crystal & system & method & remark & result \\
\hline
HfCl₄ adsorbed on the clean Mo(110) surface & adsorbed without dissociation, 0.89/nm² & r2SCAN+rVV10 & - & Q_Bader(adsorbate), net -1.01 e; ΔWF on adsorption -0.43 eV \\
CH₃N(CH₂)NH₂ adsorbed on the Ru (0001) facet & - & rev-vdW-DF2 & - & adsorbate net charge from Bader charge analysis -0.12 e; Δφ on adsorption at 1.02 nm² per adsorbate -1.40 eV; largest harmonic frequency of the adsorbed species 3336 cm^-1 \\
Si(OH)(OtBu)3 adsorbed on α-cristobalite SiO2(101) with 4.9 single silanols per nm² & adsorbed without dissociation, 0.61/nm² & r2SCAN+rVV10 & - & Q_Bader(adsorbate), net 0.05 e; adsorption-induced change in vacuum level, ΔE_vac -0.52 eV \\
OH on O-precovered Rh(211) (7.5 O/nm²) & A = 1.07 nm² & rev-vdW-DF2 & - & adsorbate net charge from Bader charge analysis -0.36 e; adsorption-induced work function shift Δφ 0.12 eV; largest harmonic frequency of the adsorbed species 3545 cm^-1 \\
SiH2(NEt2)2 adsorbed on Si(110), with one H on each top Si atom & adsorbed without dissociation, 0.60/nm² & r2SCAN+rVV10 & - & Q_Bader(adsorbate), net -0.01 e; adsorption-induced change in vacuum level, ΔE_vac -0.16 eV \\
pyrrole adsorbed on hydroxylated α-Al2O3(0001), with 15.3 bridging OH per nm² & adsorbed without dissociation, 0.73/nm² & r2SCAN+rVV10 & - & Q_Bader(adsorbate), net -0.03 e; adsorption-induced change in vacuum level, ΔE_vac 0.55 eV \\
SiBr2I adsorbed on Si-terminated C49-TiSi2(021) (axes a < c < b) & - & rev-vdW-DF2 & the surface itself rearranges; a bond is so stretched that an adsorbate may be little more than its pieces; some starts fell apart, so it may be short-lived & adsorbate net charge from Bader charge analysis -0.87 e; Δφ on adsorption at 1.36 nm² per adsorbate -0.24 eV; largest harmonic frequency of the adsorbed species 413 cm^-1 \\
NH₃ on a fluorinated monoclinic ZrO₂(001) slab with 7.5 F in bridging sites per nm² & adsorbed without dissociation, 0.93/nm² & r2SCAN+rVV10 & - & Q_Bader(adsorbate), net 0.11 e; adsorption-induced change in vacuum level, ΔE_vac -0.77 eV \\
CHCCCHCHC on O-precovered Ir(211) (5.5 O/nm²) & A = 1.09 nm² & rev-vdW-DF2 & - & adsorbate net charge from Bader charge analysis -0.58 e; adsorption-induced work function shift Δφ -0.79 eV; largest harmonic frequency of the adsorbed species 3108 cm^-1 \\